Computed values

We ran r2SCAN on triclinic BaWN3 (space group P1, triclinic) and found that its electron density of states mass is 2.8 m_e, its effective density of conduction states at 300 K is 1.2e+20 per cm³, its distance to the next conduction band is 0.50 eV, its hole mass is 1.3 m_e, its hole density of states mass is 6.4 m_e and its effective density of valence states at 300 K is 4.1e+20 per cm³.